First-principles data

r²SCAN run on Al8Ga8MnCdMg6O32 [P1] finished: shear modulus = 109 GPa, Young's modulus = 278 GPa
r²SCAN run on MoHfB2C [P-6m2] finished: shear modulus = 184 GPa, Young's modulus = 454 GPa
r²SCAN run on Sn4AuNi2 [R-3m] finished: shear modulus = 44 GPa, Young's modulus = 115 GPa
r2SCAN+rVV10 run on (H2S)2(As4S4) [P-1] finished: shear modulus = 5 GPa, Young's modulus = 12 GPa